DFT results

| Formula | Space group | Method | Result |
|---|---|---|---|
| BaCoO2Cl | Cmcm | r²SCAN+U | magnitude of e²qQ/h at the Co site 152 MHz; highest-frequency Co NQR line 32.4 MHz; electric field gradient V_zz at O -2.61 ×10²¹ V/m²; EFG asymmetry parameter η at the O site 0.91; magnitude of e²qQ/h at the O site 1.62 MHz; highest-frequency O NQR line 0.433 MHz |
| Sc-Ni-Ir-Al compound Sc3NiIr2Al3 | P-62m | DFT-r2SCAN | magnitude of e²qQ/h at the Al site 2.45 MHz; highest-frequency Al NQR line 0.734 MHz |
| La3Cd2Sb3O14 | R-3m | DFT-r2SCAN | magnitude of e²qQ/h at the Sb site 197 MHz; highest-frequency Sb NQR line 59.1 MHz |
| nickel indium antimonide Ni4InSb | Cmcm | DFT-r2SCAN | magnitude of e²qQ/h at the Sb site 82.5 MHz; highest-frequency Sb NQR line 23.3 MHz |
| lanthanum gold zinc germanide La2Au3ZnGe4 | P-4m2 | DFT-r2SCAN | magnitude of e²qQ/h at the Zn site 10.9 MHz; highest-frequency Zn NQR line 3.27 MHz |
| NbNiRuPt | Pmmm | DFT-r2SCAN | magnitude of e²qQ/h at the Ni site 8.36 MHz; highest-frequency Ni NQR line 4.68 MHz; electric field gradient V_zz at Ru -5.89 ×10²¹ V/m²; EFG asymmetry parameter η at the Ru site 0.92; magnitude of e²qQ/h at the Ru site 65.5 MHz; highest-frequency Ru NQR line 17.6 MHz |
| barium praseodymium ruthenium oxide Ba2PrRuO6 | C2/m | DFT-r2SCAN | magnitude of e²qQ/h at the Ru site 3.51 MHz; highest-frequency Ru NQR line 1.05 MHz |
| Ti-V-In compound Ti3VIn2 | P-3m1 | DFT-r2SCAN | magnitude of e²qQ/h at the In site 25.8 MHz; highest-frequency In NQR line 4.29 MHz |
| Ba4Bi2S | C2/m | r²SCAN+rVV10 | magnitude of e²qQ/h at the S site 3.43 MHz; highest-frequency S NQR line 1.73 MHz |
| sodium lead bismuth bromide NaPbBiBr6 | P-31c | r²SCAN+rVV10 | magnitude of e²qQ/h at the Br site 148 MHz; highest-frequency Br NQR line 81.9 MHz |
| strontium magnesium gold germanide SrMgAuGe2 | I-4m2 | DFT-r2SCAN | magnitude of e²qQ/h at the Mg site 4.20 MHz; highest-frequency Mg NQR line 1.26 MHz; electric field gradient V_zz at Ge -10.3 ×10²¹ V/m²; EFG asymmetry parameter η at the Ge site 0.18; magnitude of e²qQ/h at the Ge site 48.6 MHz; highest-frequency Ge NQR line 8.08 MHz |
| BaTiP2S8 | P-3 | DFT-r2SCAN | magnitude of e²qQ/h at the Ti site 1.55 MHz; highest-frequency Ti NQR line 0.332 MHz; electric field gradient V_zz at P -2.55 ×10²¹ V/m²; EFG asymmetry parameter η at the P site 0.00 |
| nickel manganese selenide Ni2MnSe4 | C2/m | DFT-r2SCAN | magnitude of e²qQ/h at the Mn site 10.1 MHz; highest-frequency Mn NQR line 3.01 MHz |
| C16H20Gd2O20S2 | P-1 | r²SCAN+rVV10 | magnitude of e²qQ/h at the S site 2.62 MHz; highest-frequency S NQR line 1.37 MHz |
| Ti-Ni-Cu compound Ti2NiCu | Pmm2 | DFT-r2SCAN | magnitude of e²qQ/h at the Cu site 3.51 MHz; highest-frequency Cu NQR line 1.92 MHz |
| rubidium potassium silver chloride Rb2KAgCl4 | Cmcm | r²SCAN+rVV10 | magnitude of e²qQ/h at the K site 1.39 MHz; highest-frequency K NQR line 0.700 MHz; electric field gradient V_zz at Ag -2.52 ×10²¹ V/m²; EFG asymmetry parameter η at the Ag site 0.40 |
| magnesium nickel rhodium boride MgNi2RhB | P4/mmm | DFT-r2SCAN | magnitude of e²qQ/h at the Ni site 10.1 MHz; highest-frequency Ni NQR line 5.27 MHz; electric field gradient V_zz at Rh -4.40 ×10²¹ V/m²; EFG asymmetry parameter η at the Rh site 0.00; electric field gradient V_zz at B -0.09 ×10²¹ V/m²; EFG asymmetry parameter η at the B site 0.00 |
| Sc-Co-Ru-Ga compound Sc3CoRu2Ga3 | P-62m | DFT-r2SCAN | magnitude of e²qQ/h at the Co site 101 MHz; highest-frequency Co NQR line 21.6 MHz; electric field gradient V_zz at Ru 4.06 ×10²¹ V/m²; EFG asymmetry parameter η at the Ru site 0.00; magnitude of e²qQ/h at the Ru site 45.1 MHz; highest-frequency Ru NQR line 13.5 MHz |
| Ti2PdPtCu2Al2 | P-4m2 | DFT-r2SCAN | magnitude of e²qQ/h at the Pd site 1.75 MHz; highest-frequency Pd NQR line 0.525 MHz; electric field gradient V_zz at Al 0.04 ×10²¹ V/m² |
| calcium ruthenium phosphide CaRuP | P4/nmm | DFT-r2SCAN | magnitude of e²qQ/h at the Ru site 38.7 MHz; highest-frequency Ru NQR line 11.6 MHz; electric field gradient V_zz at P -1.14 ×10²¹ V/m²; EFG asymmetry parameter η at the P site 0.00 |
| Cs2ReIBr5 | I4mm | r²SCAN+rVV10 | magnitude of e²qQ/h at the Re site 54.3 MHz; highest-frequency Re NQR line 16.3 MHz; electric field gradient V_zz at I 50.7 ×10²¹ V/m²; EFG asymmetry parameter η at the I site 0.00; magnitude of e²qQ/h at the I site 843 MHz; highest-frequency I NQR line 253 MHz |
| hafnium zirconium selenide HfZr2Se6 | P-31m | r²SCAN+rVV10 | magnitude of e²qQ/h at the Zr site 8.85 MHz; highest-frequency Zr NQR line 2.65 MHz; electric field gradient V_zz at Se 0.40 ×10²¹ V/m²; EFG asymmetry parameter η at the Se site 0.65 |
| lithium copper ruthenium fluoride Li2CuRuF8 | Cmmm | r²SCAN+U | magnitude of e²qQ/h at the Cu site 110 MHz; highest-frequency Cu NQR line 55.6 MHz; electric field gradient V_zz at Ru 17.0 ×10²¹ V/m²; EFG asymmetry parameter η at the Ru site 0.18; magnitude of e²qQ/h at the Ru site 189 MHz; highest-frequency Ru NQR line 56.2 MHz |
| Y6BiSb2Te3 | C2/m | r²SCAN+rVV10 | magnitude of e²qQ/h at the Sb site 19.6 MHz; highest-frequency Sb NQR line 5.89 MHz |